First-principles data

With GGA-PBEsol, we obtain for a Cd-on-Tl substitution (next to 2 At and 4 Br) in Tl$_{4}$Br$_{3}$At (Cmmm, No. 65) (on 1 of 16 sublattice sites) (remark: doubtful: the moment doesn't fit the electron count, so bands are partly filled on this k-mesh) a net spin moment of the cell of 0.570 μB and a largest spin moment on one atom of 0.207 μB.
Calculations on the (110) face of VSnO$_{4}$ (vanadium tin oxide) (I4$_{1}$md, No. 109) (film 9.2 angstroms in thickness) with GAM yield a density of states within about 0.2 eV of the Fermi level of 0.304 states/eV per atom, a spin polarisation near the Fermi level of 92.38 % and a largest spin moment on one atom of 1.459 μB.